DFT results

| Formula | Space group | System | Functional | Substitutional energy [eV] |
|---|---|---|---|---|
| Ti3Co2Cu3 | P-62m | Pd substituting for Cu, 1 in 9 | HSE06 | -1.15 |